reaction Ir(C2H4)2(acac)* → Ir(C2H4)2* + acac* on Ir(111) precovered with 15.5 Zn per nm², 1.61 nm² cell, acac: acetylacetonate by RPBE//rev-vdW-DF2 (remark: the barrier may be far too high, as the path may not begin at the reactant's lowest pose; the saddle is mainly another motion than the bond's breaking; the reactant is unbound in this method, so this means little) => energy barrier for the surface reaction from the adsorbed initial state 1.79 eV
O-vacancy defect near the SiO2/Si0.25Ge0.75(001) interface, Si0.25Ge0.75 strain-free, 1.4 Å into the amorphous SiO2 from interface 1, total charge 0, reaction: Si-Si + H2 → Si-H + H-Si by HISS (remark: one path at one site in one model; the products have a lower arrangement; not checked against measurements) => activation energy for the reverse reaction, Ea,r 1.98 eV
reaction AlCl2* + NiCl2* → AlCl3* + NiCl* on the Al-terminated NiAl(100) surface by r2SCAN+rVV10//rev-vdW-DF2 (remark: this method puts whole depositions too far uphill) => energy change of the surface reaction, each species adsorbed on its own -0.09 eV
(0001) face of α-quartz (SiO2) carrying 9.7 geminal silanol groups per square nanometre, ordered monolayer of the aminosilane C15H36N2Si (O-H* + R-SiMe2(NMe2) → O-SiMe2R* + HNMe2, R = 11-aminoundecyl) by r2SCAN+rVV10 on rev-vdW-DF2 geometries (remark: not checked against measurements; a small difference, which magnifies errors) => differential reaction energy per molecule from 1.95 to 2.44 molecules/nm² (negative = favorable) -0.9 eV, differential reaction energy per molecule from 2.44 to 3.25 molecules/nm² (negative = favorable) -0.5 eV
A-La2O3, Si-for-La substitution, +1 charge state, symmetry close to C3v by PBEsol at r2SCAN's lattice => mean Si–O distance (defect Si to 4 O neighbours) 1.668 angstrom
monoclinic HfO2 in P21/c, interstitial H next to interstitial O, net spin 1 μB at charge +2 and 0 μB at charge +1, in a metastable form at charge +1 by DD-r2SCAN (remark: the pair isn't bound at some charges; one charge is only metastable; the host also self-traps holes; such values missed their lab check) => vertical photoionisation energy for hole release from charge state +2 2.99 eV
otherwise clean GaP(110), reaction Ga(CH3)2* → GaCH3* + CH3(g) (desorption of a radical) at a surface P atom, 1.25 nm² cell by rev-vdW-DF2//r2SCAN+rVV10 (remark: not checked against measurements) => energy change on desorption 2.60 eV
initially bare cubic TaN(100), after adsorbing 10.4 H per nm², 0.77 nm² cell by r2SCAN+rVV10 (remark: a rebuilt layer, which a real surface needn't reach; the slab may be too thin; the starting surface has a lower form) => average Bader atomic charge before the modification, for lifted surface N bonded to 2 of the added H -1.78 e, mean q_Bader(N) after modification, lifted surface N bonded to 2 added H atoms -1.35 e, mean intact N–Ta back-bond length prior to modification for a raised surface N atom that binds 2 added H 2.277 angstrom, mean interatomic distance r(N–Ta) in the modified structure for intact back bonds of outward-displaced surface N coordinated by 2 added H 2.173 angstrom
F-43m phase of AlAs with Te-for-As substitution at 6.25% of the As positions (doping level 1.4×10²¹ cm⁻³), neutral dopants in a periodic supercell, undoped r2SCAN lattice parameters, without SOC by HSE06 on r2SCAN geometries (remark: not checked against measurements) => ΔE of the lowest split CBM level (doped minus undoped) -0.367 eV, spectral weight of the lowest sublevel of the split CBM 33 %, doping-induced energy shift of the second level from the bottom of the split CB edge manifold -0.015 eV, spectral weight of the second-lowest CBM-derived level 67 %
H/Si0.5Ge0.5(100)-(2×1) with two H per dimer (one on each atom), band of the Ge-H stretch of GeH bonded to three Si (one mode per cell) at the reacting site after the step Si-H* + Hf(NEtMe)4 → Si-Hf(NEtMe)3* + HNEtMe, slab model with a cell area of 1.2 nm² by PBEsol (remark: not checked against measurements; one random arrangement of the alloy; the product may have lower forms) => infrared band strength per cell for out-of-plane polarisation 10 km/mol
PtAl2 in Fm-3m, Si diffusing by the vacancy mechanism, substituting for Al, as a complex with a vacant Al site by r2SCAN (remark: this method missed its lab check) => activation energy of diffusion at a fixed vacancy concentration 1.38 eV
tetragonal rutile SnO2, defect pair of a Sb-for-Sn substitution and a Sn-site vacancy, charge -2, spin 1/2, about C1 symmetry, nucleus: Sb with 6 O at 1.88 to 2.07 Å, part of the defect, 5.11 Å from the atom with the most spin by r2SCAN on HSE06 geometries (remark: not fully relaxed; the sign means little, as η is near 1) => ¹²¹Sb quadrupolar coupling constant CQ -125 MHz
amorphous In-Ga-O with In:Ga = 1:2, O atom (bonded to 4 In; 2.41 Å from the defect) at interstitial H (charge -1; as H on metal; nearest metals Ga at 1.8 Å, In at 2.0 Å, In at 2.7 Å, Ga at 3.2 Å and In at 3.4 Å) by LAK on r2SCAN geometries (remark: such values missed their lab check; a learned potential made the glass; usually not the lowest form at this charge; the sign means little, as η is near 1) => electric quadrupole coupling constant C_Q of the O-17 nucleus -2.14 MHz
reaction 1/2 [NiCl2]2(g) + 5 SiH2Cl2(g) → NiSi(s) + 4 SiHCl3(g) + 3 H2(g) by rev-vdW-DF2 (remark: this method missed its lab check, putting depositions too far uphill) => ZPE-uncorrected reaction energy (electronic energies only) -3.82 eV, free energy of reaction, ΔGr, at 200 °C and a partial pressure of 1 bar for each gas -4.24 eV, free energy of reaction, ΔGr, at 300 °C and a partial pressure of 1 bar for each gas -4.30 eV, free energy of reaction, ΔGr, at 400 °C and a partial pressure of 1 bar for each gas -4.37 eV
AlH3(N(CH3)3) adsorbed on Al-terminated RuAl(100) precovered with 1.9 dmbd per nm², 1.61 nm² cell, dmbd: 2,3-dimethylbutadiene by rev-vdW-DF2 => shortest Al_ads–Al_surf distance 2.60 angstrom, shortest interfacial Al–Ru bond, adsorbate Al to surface Ru 2.69 angstrom, shortest interfacial H–Al bond, adsorbate H to surface Al 1.75 angstrom, Al–N bond distance in the adsorbate 2.10 angstrom, C–N bond distance in the adsorbate 1.49 angstrom, maximum Al–H bond distance in the adsorbate 1.81 angstrom
reaction TiI4* + Al* → TiI3* + AlI* on Al-terminated Al3Ti(110) precovered with 17.1 Al per nm², periodic surface cell of 1.4 square nanometres by rev-vdW-DF2 (remark: this method missed its lab check on clean surfaces' barriers; the surface itself rearranges; only an estimate, as no saddle converged) => ΔETS relative to the clean surface (gas-phase reference for both) 0.64 eV
non-crystalline In–Ga–Zn oxide with [In]:[Ga]:[Zn] = 1:3:6, O atom (neighbours Ga at 1.82 Å (which has 4 O), Zn at 1.91 Å (4 O), In at 2.17 Å (5 O); 2.77 Å from the defect) at interstitial H (charge -1; as H on metal; nearest metals In at 1.8 Å, Zn at 1.9 Å, Zn at 2.5 Å, Zn at 3.0 Å and Zn at 3.0 Å) by LAK on r2SCAN geometries (remark: such values missed their lab check; a learned potential made the glass; usually not the lowest form at this charge) => electric quadrupole coupling constant C_Q of the O-17 nucleus 4.18 MHz, ηQ 0.29
monoclinic ZrO2, Au-for-Zr substitution, total spin moment of 0 μB in the +1 charge state and 1 μB in the 0 charge state by r2SCAN (remark: one charge is never the lowest (negative U); such energies were too low in their lab check) => vertical transition energy for radiative electron capture, initial charge state +1 0.69 eV
H3PO4-assisted aqueous hydrolysis of the Si-Si bond of SiH2-Si on a cage edge, in a ten-atom silicon cluster model capped with H mimicking a (100) face, direct reaction in 1 M etchant without forming an adduct, 3 extra explicit solvent waters by LC-ωPBE-D3(BJ)/SMD//B3LYP-D4 (remark: this method missed its lab check; the change with temperature is unreliable) => lg(k/s⁻¹) per bond from Eyring theory at 80 °C and c(etchant) = 1 mol/L -9.5, lg(k/s⁻¹) per bond from Eyring theory at 160 °C and c(etchant) = 1 mol/L -7.4
thermal ALD of CuAl2 on Al-terminated θ-CuAl2(001) from [CuCl]3, then Al(CH3)2Cl, then H2, doses: 10 Pa for 2 s then 100 Pa for 10 s then 100 Pa for 10 s, with 5 s purges by a mean-field microkinetic model on optB88-vdW//rev-vdW-DF2 (worse than guessing on published processes) (remark: this model missed its lab check; growth may be false or begin too cold, as the functionals may put it too far downhill; growth from the precursor alone may be false; saturation is unsure, as dense layers rebuild the surface; no growth of CuAl2, with solid C favoured; not yet steady; a gap in growth may be false, as a full layer can jam in the model) => net growth per cycle (GPC) of Cu at 200 °C 0.036 atoms/nm²
gaseous IrMe(CO)2, name: dicarbonyl(methyl)iridium by binary-encounter-Bethe (BEB) theory on G0W0 levels//ωB97X-D3(BJ) (remark: not checked against measurements) => total electron ionization cross section at 70 eV 16.2 Å², total electron ionization cross section at 100 eV 16.0 Å², total electron ionization cross section at 200 eV 13.0 Å², total electron ionization cross section at 500 eV 7.86 Å², total electron ionization cross section at 1000 eV 4.82 Å²
V_O–2H complex near the interface of a-Al2O3 on a-SiO2, within non-crystalline SiO2, 1.7 Å from interface no. 1 by HISS (remark: one site in one model; the passivant doesn't stay bonded at the defect; includes a wider rearrangement of the stack; an unsure charge correction; not checked against measurements) => binding energy of 2 H relative to free atoms (positive = bound), with the Fermi level at the valence band maximum of amorphous Al2O3 10.38 eV
amorphous In-Ga-Zn oxide (In:Ga:Zn = 1:1:2), Ga atom (neighbours O at 1.86, 1.90, 1.94, 2.05 and 2.07 Å; nearest metal Ga at 2.77 Å; 2.53 Å from the defect) at interstitial H (charge +1; as a hydroxyl; nearest metals Ga at 2.5 Å, In at 2.6 Å, In at 2.7 Å, Ga at 2.9 Å and Zn at 3.0 Å) by LAK ΔSCF on r2SCAN geometries (remark: not checked against measurements; a learned potential made the glass; without the cell's charged background, about 0.2 eV higher per unit of positive charge) => Ga 2p BE shift vs. mean Ga BE of the defect-free film 0.33 eV
amorphous HfO2 between TiN(111) electrodes with 5.2 more O per nm², O atom (bonded to 1 Hf at 2.09 Å and 3 Ti at 2.12 to 2.19 Å; 1.3 Å outside the electrode's outer plane) in a stack by r2SCAN (remark: one small model of the interface; the stack has a lower, rebuilt form) => net atomic charge of O from Bader analysis of the ground state -1.39 e
low-density a-InGaZnO4 model with ρ = 5.53 g·cm⁻³, O atom (bonded to 1 Ga and 2 Zn; 2.27 Å from the defect) at an O vacancy with one H 4.3 Å away (charge +1; as H on metal; the missing O was bonded to 3 Ga and 1 Zn; the metals nearest to the vacant site are Ga at 2.1 Å, Zn at 2.2 Å, Ga at 2.4 Å, Ga at 2.5 Å and Ga at 3.1 Å) by HSE06 on r2SCAN geometries (remark: such values missed their lab check; a learned potential made the glass; the structure isn't a minimum in HSE06) => electric quadrupole coupling constant C_Q of the O-17 nucleus 4.89 MHz
AlAs in F-43m, under (111)[-1-12] shear, all other stress components relaxed by r2SCAN (remark: past the first instability in r2SCAN; on a coarse k-mesh that may miss the band edges) => energy gap Eg at the strain of maximum r2SCAN stress 0.00 eV
W in Im-3m, randomly placed Ru atoms on W sites, 12.0 per 100 lattice sites by PBEsol => Fermi-level DOS per atom 0.72 states/(eV atom)
HfZrO4 in Pc, Al on Hf's site next to F on O's site, polar orthorhombic phase, Hf and Zr in alternate (001) planes, charge -1, spin 1/2, on the O site with 2 Hf and 1 Zr at a mean 2.11 Å, about C1 symmetry, nucleus: O with 2 Zr at 2.13 to 2.18 Å and 2 Hf at 2.13 to 2.29 Å, 2.18 Å from the atom with the most spin by r2SCAN on HSE06 geometries (remark: in a test radical the isotropic part was over 25% off the all-electron value) => Fermi contact hyperfine coupling a_iso of ¹⁷O -12.9 MHz, ¹⁷O anisotropic HFCC A_aniso (A∥ = A_iso + 2A_aniso) -5.46 MHz
gas-phase dissociative electron attachment e⁻ + CoF(iPr-amd) → CoF + iPr-amd⁻, iPr-amd: N,N'-diisopropylacetamidinato by PBE0-D3(BJ)//ωB97X-D3(BJ) (remark: not checked against measurements; a ground state's spin is unsure) => thermochemical threshold at 0 K 2.27 eV
isolated N adatom on Re(0001) by r2SCAN+rVV10 => nearest Re neighbor distance at the minimum-energy binding site 1.95 angstrom, Δz from the clean surface's topmost atom, at the most stable binding site 1.13 angstrom, net atomic charge from Bader analysis at the most stable site -1.17 e, size of the adatom's Hirshfeld spin moment at its lowest-energy binding site 0.00 μ_B, hcp−fcc hollow-site energy difference -0.195 eV
Pd(111) with 1.0 Br per nm² on its terrace, etch step *Pd + *Br → PdBr(g) (the Pd is an adatom, and takes Br from the terrace), 1.05 nm² cell by r2SCAN+rVV10 (remark: r2SCAN+rVV10's magnetism here may be an artefact) => transition-state Bader charge of the reacting Br atom -0.31 e
amorphous Ga-Zn oxide (Ga:Zn = 1:5), Zn atom (bonded to 4 O; 3.93 Å from the defect) at interstitial H (charge -1; as a hydroxyl; nearest metals Zn at 2.5 Å, Zn at 2.5 Å, Zn at 2.6 Å, Zn at 2.6 Å and Zn at 2.9 Å) by r2SCAN (remark: such values missed their lab check; a learned potential made the glass; it may ionize in a larger cell; metals trap two of the electrons, and in HSE06 such forms are almost never as stable as charge +1; includes a lasting rearrangement of the glass) => C_Q(⁶⁷Zn) -14.6 MHz, ηQ 0.63